Relaxed structures from a DFT study of these cases:
- Ta in place of one Co atom in the top plane of the Co/Si-terminated CoSi2(110) surface
- Ta in place of one Co atom 1.9 Å below the Co/Si-terminated CoSi2(110) surface
- Ta in place of one Co atom 3.8 Å below the Co/Si-terminated CoSi2(110) surface

They can include metastable forms, forms that only their symmetry keeps from distorting, and reference structures, such as a clean host or a free molecule. Many lattices were held, and may come from another functional. Learned potentials proposed many of the starting structures, and made any amorphous part.

A slab (23 Co, 48 Si and 1 Ta atoms), relaxed in rev-vdW-DF2 with the first 24 atoms held:
72
Lattice="9.2596 0 0 -3.0865 8.73 0 0 0 23" pbc="T T F"
Si 0.772 1.091 5.5
Co 3.086 1.091 5.5
Si 5.401 1.091 5.5
Co 0 3.274 5.5
Si 2.315 3.274 5.5
Si 6.945 3.274 5.5
Si -0.772 5.456 5.5
Si 3.858 5.456 5.5
Co 6.173 5.456 5.5
Si 0.772 7.639 5.5
Co 3.086 7.639 5.5
Si 5.402 7.639 5.5
Co 0 0 7.39
Si 2.315 0 7.39
Si 6.945 0 7.39
Si -0.772 2.183 7.39
Si 3.858 2.183 7.39
Co 6.173 2.183 7.39
Si 0.772 4.365 7.39
Co 3.087 4.365 7.39
Si 5.401 4.365 7.39
Si -2.315 6.548 7.39
Co 0 6.548 7.39
Si 2.315 6.548 7.39
Si 0.807 1.13 9.23
Si 5.377 7.593 9.229
Co 3.108 1.103 9.276
Si 5.418 1.101 9.303
Co -0.003 3.282 9.301
Si 2.316 3.294 9.306
Si 6.941 3.255 9.303
Si 3.839 5.448 9.306
Co 6.169 5.432 9.276
Si -0.761 5.457 9.287
Si 0.774 7.629 9.287
Co 3.078 7.638 9.301
Co -3.041 8.698 11.022
Si -2.272 6.516 11.138
Si -0.728 8.699 11.138
Si 6.959 0.006 11.173
Si 3.849 2.209 11.168
Co 6.169 2.186 11.221
Si 8.487 2.167 11.174
Co 3.046 4.393 11.229
Si 5.373 4.365 11.168
Co 0.053 6.51 11.206
Si 0.728 4.296 11.27
Si 2.365 6.612 11.27
Si 0.829 1.051 12.9
Si 5.458 7.598 12.901
Co 3.095 1.104 13.01
Co 6.164 5.445 13.009
Si 2.277 3.298 13.14
Si -0.787 5.408 13.089
Si 3.823 5.484 13.14
Si 0.812 7.67 13.089
Si 5.399 1.158 13.17
Co -0.081 3.106 13.194
Si 6.881 3.254 13.17
Co 3.218 7.771 13.193
Co -0.134 6.642 14.837
Ta 8.693 0.401 14.923
Si 3.783 2.195 14.95
Si 5.365 4.431 14.949
Si 2.108 0.112 14.963
Co 3.035 4.401 14.977
Si 0.707 4.488 15.001
Si 2.178 6.568 15.001
Si 6.77 6.705 14.963
Co 6.12 2.22 15.115
Si -0.96 2.881 15.416
Si 3.138 8.675 15.415

A slab (23 Co, 48 Si and 1 Ta atoms), relaxed in rev-vdW-DF2 with the first 24 atoms held:
72
Lattice="9.2596 0 0 -3.0865 8.73 0 0 0 23" pbc="T T F"
Si 0.772 1.091 5.5
Co 3.086 1.091 5.5
Si 5.401 1.091 5.5
Co 0 3.274 5.5
Si 2.315 3.274 5.5
Si 6.945 3.274 5.5
Si -0.772 5.456 5.5
Si 3.858 5.456 5.5
Co 6.173 5.456 5.5
Si 0.772 7.639 5.5
Co 3.086 7.639 5.5
Si 5.402 7.639 5.5
Co 0 0 7.39
Si 2.315 0 7.39
Si 6.945 0 7.39
Si -0.772 2.183 7.39
Si 3.858 2.183 7.39
Co 6.173 2.183 7.39
Si 0.772 4.365 7.39
Co 3.087 4.365 7.39
Si 5.401 4.365 7.39
Si -2.315 6.548 7.39
Co 0 6.548 7.39
Si 2.315 6.548 7.39
Si 0.781 1.102 9.271
Co 3.095 1.09 9.268
Si 5.41 1.109 9.294
Co 0.002 3.282 9.279
Si 2.324 3.278 9.29
Si 6.942 3.282 9.282
Si -0.778 5.458 9.287
Si 3.855 5.452 9.289
Co 6.166 5.459 9.308
Si 0.758 7.63 9.296
Co 3.076 7.641 9.284
Si 5.391 7.635 9.272
Co 9.252 0.016 11.135
Si -0.777 8.723 11.15
Si 6.925 0.027 11.165
Si 3.866 2.194 11.153
Co 6.178 2.231 11.192
Si 8.485 2.183 11.154
Si 0.765 4.336 11.199
Co 3.093 4.37 11.191
Co -0.023 6.521 11.189
Si 2.289 6.53 11.157
Si 6.921 6.54 11.211
Si 5.418 4.415 11.262
Co 3.117 1.081 12.996
Co 3.038 7.623 13.003
Si 5.337 7.667 12.976
Si 0.797 0.982 13.136
Si 5.42 1.091 13.081
Co -0.006 3.185 13.068
Si 2.32 3.249 13.083
Si 6.921 3.278 13.128
Si -0.77 5.405 13.082
Si 3.823 5.439 13.133
Si 0.726 7.601 13.1
Co 6.184 5.55 13.202
Si 8.527 2 14.924
Co 6.175 2.115 14.937
Si 0.724 4.348 14.931
Si 2.226 6.522 14.928
Si 2.52 0.094 15.005
Si 3.854 2.153 14.952
Co 3.017 4.328 14.955
Si 5.322 4.27 14.98
Co -0.134 6.513 14.967
Si 3.704 8.617 15.052
Ta 6.264 8.181 15.256
Si 7.067 5.763 15.498

A slab (23 Co, 48 Si and 1 Ta atoms), relaxed in rev-vdW-DF2 with the first 24 atoms held:
72
Lattice="9.2596 0 0 -3.0865 8.73 0 0 0 23" pbc="T T F"
Si 0.772 1.091 5.5
Co 3.086 1.091 5.5
Si 5.401 1.091 5.5
Co 0 3.274 5.5
Si 2.315 3.274 5.5
Si 6.945 3.274 5.5
Si -0.772 5.456 5.5
Si 3.858 5.456 5.5
Co 6.173 5.456 5.5
Si 0.772 7.639 5.5
Co 3.086 7.639 5.5
Si 5.402 7.639 5.5
Co 0 0 7.39
Si 2.315 0 7.39
Si 6.945 0 7.39
Si -0.772 2.183 7.39
Si 3.858 2.183 7.39
Co 6.173 2.183 7.39
Si 0.772 4.365 7.39
Co 3.087 4.365 7.39
Si 5.401 4.365 7.39
Si -2.315 6.548 7.39
Co 0 6.548 7.39
Si 2.315 6.548 7.39
Si 0.772 1.065 9.291
Co 3.087 1.091 9.282
Si 5.403 1.117 9.291
Co 0.021 3.259 9.265
Si 2.339 3.282 9.291
Si 6.963 3.282 9.268
Si -0.773 5.436 9.268
Si 3.86 5.476 9.269
Si 0.748 7.629 9.291
Si 5.384 7.631 9.269
Co 3.066 7.653 9.264
Co 6.173 5.456 9.382
Si 6.918 0.036 11.129
Si -0.739 2.148 11.134
Si 3.884 2.216 11.144
Si 0.815 4.346 11.134
Si 2.272 6.561 11.129
Si -0.795 8.695 11.144
Co 6.197 2.256 11.181
Co 3.149 4.409 11.181
Co -0.061 6.5 11.181
Co 6.153 8.656 11.181
Si 5.445 4.425 11.36
Si 6.902 6.486 11.361
Co 3.086 1.092 12.974
Co 0.14 3.175 12.964
Co 2.946 7.738 12.952
Si 0.782 0.992 13.095
Si 5.39 1.188 13.095
Si 7.091 3.216 13.076
Si 2.412 3.297 13.095
Si -0.669 5.337 13.076
Si 3.755 5.577 13.074
Si 0.676 7.617 13.095
Si 5.254 7.696 13.074
Ta 6.173 5.456 14.083
Si 6.841 0.035 14.917
Si -0.677 2.138 14.916
Co 6.247 2.281 14.925
Si 0.845 4.29 14.916
Co 3.156 4.472 14.925
Co -0.068 6.445 14.925
Si 2.247 6.633 14.917
Co 6.095 8.629 14.925
Si 2.38 0.094 14.977
Si 3.791 2.089 14.977
Si 5.086 3.918 15.892
Si -2 6.994 15.891

A slab (23 Co, 48 Si and 1 Ta atoms), relaxed in rev-vdW-DF2 with the first 24 atoms held:
72
Lattice="9.2596 0 0 -3.0865 8.73 0 0 0 23" pbc="T T F"
Si 0.772 1.091 5.5
Co 3.086 1.091 5.5
Si 5.401 1.091 5.5
Co 0 3.274 5.5
Si 2.315 3.274 5.5
Si 6.945 3.274 5.5
Si -0.772 5.456 5.5
Si 3.858 5.456 5.5
Co 6.173 5.456 5.5
Si 0.772 7.639 5.5
Co 3.086 7.639 5.5
Si 5.402 7.639 5.5
Co 0 0 7.39
Si 2.315 0 7.39
Si 6.945 0 7.39
Si -0.772 2.183 7.39
Si 3.858 2.183 7.39
Co 6.173 2.183 7.39
Si 0.772 4.365 7.39
Co 3.087 4.365 7.39
Si 5.401 4.365 7.39
Si -2.315 6.548 7.39
Co 0 6.548 7.39
Si 2.315 6.548 7.39
Si 5.358 1.055 9.219
Si 0.791 7.692 9.219
Si 0.733 1.055 9.315
Co 3.04 1.124 9.261
Co 0.009 3.268 9.289
Si 2.336 3.322 9.315
Si 6.935 3.267 9.276
Si -0.768 5.468 9.276
Si 3.865 5.45 9.312
Co 3.102 7.628 9.27
Si 5.409 7.634 9.312
Co 6.186 5.447 9.373
Si 2.254 0.038 11.141
Co 6.096 2.099 11.069
Si 8.456 2.126 11.11
Si 3.801 2.227 11.141
Si 0.814 4.414 11.11
Co 0.052 6.648 11.069
Si 2.347 6.599 11.205
Si 3.82 8.682 11.205
Co 3.134 4.433 11.284
Si 5.438 4.391 11.326
Si 6.932 6.504 11.326
Co 6.125 8.663 11.284
Si 6.89 2.975 12.889
Co -0.167 3.391 12.948
Si -0.508 5.607 12.889
Co 2.947 1.19 12.985
Si 5.236 1.131 13.069
Si 0.632 1.2 13.136
Si 2.166 3.369 13.136
Si 0.678 7.781 13.069
Co 3.025 7.682 13.165
Si 3.823 5.467 13.304
Si 5.38 7.668 13.304
Ta 6.514 5.215 13.867
Co 5.953 2.444 14.835
Co -0.32 6.667 14.835
Si 6.782 0.277 14.923
Si 1.999 6.608 14.923
Si 2.193 0.242 15.017
Si 3.589 2.217 15.017
Si 8.282 2.493 14.997
Si 0.41 4.456 14.997
Co 9.042 0.363 15.084
Co 2.672 4.449 15.084
Si 4.815 4.339 15.491
Si -2.486 7.109 15.491

A slab (23 Co, 48 Si and 1 Ta atoms), relaxed in rev-vdW-DF2 with the first 24 atoms held:
72
Lattice="9.2596 0 0 -3.0865 8.73 0 0 0 23" pbc="T T F"
Si 0.772 1.091 5.5
Co 3.086 1.091 5.5
Si 5.401 1.091 5.5
Co 0 3.274 5.5
Si 2.315 3.274 5.5
Si 6.945 3.274 5.5
Si -0.772 5.456 5.5
Si 3.858 5.456 5.5
Co 6.173 5.456 5.5
Si 0.772 7.639 5.5
Co 3.086 7.639 5.5
Si 5.402 7.639 5.5
Co 0 0 7.39
Si 2.315 0 7.39
Si 6.945 0 7.39
Si -0.772 2.183 7.39
Si 3.858 2.183 7.39
Co 6.173 2.183 7.39
Si 0.772 4.365 7.39
Co 3.087 4.365 7.39
Si 5.401 4.365 7.39
Si -2.315 6.548 7.39
Co 0 6.548 7.39
Si 2.315 6.548 7.39
Si 0.762 1.062 9.307
Co 3.081 1.096 9.269
Si 5.405 1.102 9.29
Co 0.021 3.259 9.279
Si 2.339 3.292 9.307
Si 6.951 3.265 9.268
Si -0.761 5.454 9.268
Si 3.854 5.457 9.277
Co 6.177 5.453 9.314
Si 0.762 7.632 9.29
Co 3.076 7.646 9.307
Si 5.399 7.643 9.277
Si 2.32 0.001 11.144
Si 8.495 2.146 11.144
Si 3.859 2.177 11.144
Si 0.809 4.371 11.144
Co 6.174 2.203 11.181
Co 3.136 4.388 11.221
Si 5.442 4.396 11.228
Co -0.018 6.54 11.181
Si 6.929 6.499 11.228
Si 2.312 6.579 11.217
Si 3.827 8.722 11.217
Co 6.168 8.676 11.22
Co 3.094 1.086 13.002
Co -0.032 3.297 12.973
Si 6.944 3.33 13.031
Si -0.825 5.439 13.032
Si 0.77 1.125 13.112
Si 5.402 1.071 13.068
Si 2.282 3.264 13.112
Si 3.8 5.353 13.1
Si 0.791 7.645 13.067
Si 5.48 7.728 13.1
Co 3.142 7.6 13.158
Co 6.163 2.292 14.835
Co -0.106 6.52 14.834
Co 0.014 0.058 15.001
Si 2.338 0.07 14.961
Si 3.8 2.137 14.961
Si -0.721 2.251 14.967
Si 0.724 4.294 14.966
Co 3.037 4.333 15.001
Si 6.862 0.245 15.148
Si 5.407 4.301 15.123
Si 2.056 6.544 15.148
Si -2.252 6.565 15.124
Ta 4.53 6.618 15.225

A slab (23 Co, 48 Si and 1 Ta atoms), relaxed in rev-vdW-DF2 with the first 24 atoms held:
72
Lattice="9.2596 0 0 -3.0865 8.73 0 0 0 23" pbc="T T F"
Si 0.772 1.091 5.5
Co 3.086 1.091 5.5
Si 5.401 1.091 5.5
Co 0 3.274 5.5
Si 2.315 3.274 5.5
Si 6.945 3.274 5.5
Si -0.772 5.456 5.5
Si 3.858 5.456 5.5
Co 6.173 5.456 5.5
Si 0.772 7.639 5.5
Co 3.086 7.639 5.5
Si 5.402 7.639 5.5
Co 0 0 7.39
Si 2.315 0 7.39
Si 6.945 0 7.39
Si -0.772 2.183 7.39
Si 3.858 2.183 7.39
Co 6.173 2.183 7.39
Si 0.772 4.365 7.39
Co 3.087 4.365 7.39
Si 5.401 4.365 7.39
Si -2.315 6.548 7.39
Co 0 6.548 7.39
Si 2.315 6.548 7.39
Si 0.759 1.073 9.336
Co 3.089 1.085 9.268
Si 5.383 1.117 9.278
Co -0.007 3.274 9.268
Si 2.315 3.274 9.302
Si 6.914 3.284 9.278
Si -0.742 5.447 9.278
Si 3.858 5.456 9.302
Co 6.18 5.456 9.268
Si 0.791 7.614 9.278
Co 3.084 7.646 9.268
Si 5.415 7.658 9.338
Si 6.789 0.102 11.111
Si 8.338 2.296 11.111
Si -2.168 6.436 11.11
Si -0.616 8.628 11.11
Si 3.76 2.15 11.238
Co 6.032 2.282 11.209
Si 0.774 4.262 11.238
Co 3.086 4.365 11.236
Si 5.399 4.469 11.238
Co 0.14 6.448 11.208
Si 2.412 6.58 11.238
Ta 0.002 0.003 11.768
Co 2.875 0.966 13.076
Si 5.312 1.13 13.146
Co -0.048 3.035 13.076
Si 2.299 3.253 13.143
Si 6.879 3.345 13.146
Si -0.706 5.385 13.146
Si 3.873 5.478 13.143
Co 6.221 5.696 13.076
Si 0.859 7.601 13.146
Co 3.294 7.764 13.076
Si 0.741 1.05 13.947
Si 5.429 7.68 13.943
Si 3.775 2.112 15.007
Co 6.103 2.232 14.972
Si 0.733 4.265 15.007
Co 3.086 4.365 14.958
Si 5.44 4.466 15.007
Co 0.067 6.5 14.971
Si 2.395 6.617 15.007
Si 6.778 0.01 15.293
Si 8.422 2.337 15.293
Si -2.252 6.396 15.293
Si -0.606 8.72 15.293
Co 6.169 8.729 15.736

A slab (23 Co, 48 Si and 1 Ta atoms), relaxed in rev-vdW-DF2 with the first 24 atoms held:
72
Lattice="9.2596 0 0 -3.0865 8.73 0 0 0 23" pbc="T T F"
Si 0.772 1.091 5.5
Co 3.086 1.091 5.5
Si 5.401 1.091 5.5
Co 0 3.274 5.5
Si 2.315 3.274 5.5
Si 6.945 3.274 5.5
Si -0.772 5.456 5.5
Si 3.858 5.456 5.5
Co 6.173 5.456 5.5
Si 0.772 7.639 5.5
Co 3.086 7.639 5.5
Si 5.402 7.639 5.5
Co 0 0 7.39
Si 2.315 0 7.39
Si 6.945 0 7.39
Si -0.772 2.183 7.39
Si 3.858 2.183 7.39
Co 6.173 2.183 7.39
Si 0.772 4.365 7.39
Co 3.087 4.365 7.39
Si 5.401 4.365 7.39
Si -2.315 6.548 7.39
Co 0 6.548 7.39
Si 2.315 6.548 7.39
Si 0.856 1.366 9.016
Si 5.17 7.468 9.016
Si 5.425 1.066 9.301
Si 2.397 3.309 9.326
Si 6.977 3.26 9.301
Co 0.024 3.364 9.274
Si 3.852 5.367 9.326
Si -0.723 5.497 9.304
Si 0.749 7.579 9.304
Co 3.009 7.586 9.274
Co 3.059 1.046 9.391
Co 6.207 5.498 9.39
Ta -2.45 8.28 10.657
Si -0.552 1.981 11.109
Si 4.121 8.59 11.109
Co 6.368 2.045 11.202
Si 0.877 4.31 11.199
Si 2.402 6.466 11.199
Si 4.06 2.129 11.275
Si 5.519 4.192 11.275
Co 3.21 4.277 11.276
Co 0.059 6.506 11.278
Si 2.907 0.002 11.441
Si 7.14 5.988 11.44
Si 1.067 0.871 13.033
Co 0.25 3.03 12.991
Si 5.708 7.432 13.032
Co 3.399 7.484 12.991
Si 5.736 0.929 13.177
Si 7.209 3.011 13.177
Si 2.541 3.15 13.229
Si -0.495 5.218 13.23
Si 4.05 5.283 13.229
Si 1.088 7.457 13.229
Co 3.463 1.014 13.283
Co 6.372 5.126 13.283
Co -2.786 8.517 14.885
Si -0.475 1.977 14.993
Si 0.92 4.016 15.048
Co 0.351 6.299 15.044
Si -1.988 6.377 14.988
Si 2.692 6.523 15.048
Si -0.503 8.477 14.987
Si 4.151 8.52 14.991
Co 6.447 1.989 15.063
Si 4.123 2.125 15.119
Si 5.544 4.135 15.12
Co 3.227 4.265 15.125

A slab (23 Co, 48 Si and 1 Ta atoms), relaxed in rev-vdW-DF2 with the first 24 atoms held:
72
Lattice="9.2596 0 0 -3.0865 8.73 0 0 0 23" pbc="T T F"
Si 0.772 1.091 5.5
Co 3.086 1.091 5.5
Si 5.401 1.091 5.5
Co 0 3.274 5.5
Si 2.315 3.274 5.5
Si 6.945 3.274 5.5
Si -0.772 5.456 5.5
Si 3.858 5.456 5.5
Co 6.173 5.456 5.5
Si 0.772 7.639 5.5
Co 3.086 7.639 5.5
Si 5.402 7.639 5.5
Co 0 0 7.39
Si 2.315 0 7.39
Si 6.945 0 7.39
Si -0.772 2.183 7.39
Si 3.858 2.183 7.39
Co 6.173 2.183 7.39
Si 0.772 4.365 7.39
Co 3.087 4.365 7.39
Si 5.401 4.365 7.39
Si -2.315 6.548 7.39
Co 0 6.548 7.39
Si 2.315 6.548 7.39
Si 0.736 1.071 9.296
Co 3.065 1.096 9.279
Si 5.385 1.105 9.292
Co -0.003 3.242 9.296
Si 2.32 3.296 9.281
Si 6.926 3.285 9.292
Si -0.741 5.442 9.3
Si 3.839 5.444 9.281
Co 6.162 5.475 9.279
Si 0.796 7.615 9.3
Co 3.115 7.653 9.296
Si 5.408 7.679 9.296
Si 2.334 0.053 11.059
Si 6.902 6.512 11.059
Si 6.98 0.045 11.152
Si 8.458 2.134 11.152
Si 3.842 2.19 11.213
Co 6.147 2.201 11.198
Si 0.761 4.359 11.18
Co 3.075 4.373 11.202
Si 5.389 4.378 11.213
Co -0.002 6.549 11.241
Si 2.317 6.56 11.181
Co -0.059 3.187 13.007
Co 3.149 7.724 13.008
Co 2.973 1.068 13.06
Si 5.344 1.156 13.136
Si 2.286 3.309 13.125
Si 6.865 3.307 13.136
Si 3.816 5.472 13.125
Co 6.157 5.571 13.06
Si -0.702 5.265 13.153
Ta -1.534 7.633 13.191
Si 0.976 7.637 13.153
Si 0.616 1.191 13.434
Si 5.256 7.753 13.435
Si 3.777 2.196 14.969
Co 6.099 2.235 14.985
Si 0.678 4.312 15.044
Co 3.022 4.411 14.97
Si 5.362 4.438 14.969
Co -0.055 6.587 14.999
Si 2.334 6.654 15.044
Si 6.813 0.004 15.16
Si 8.44 2.306 15.16
Co 9.203 0.041 15.294
Si 2.376 0.232 15.374
Si 6.746 6.413 15.374
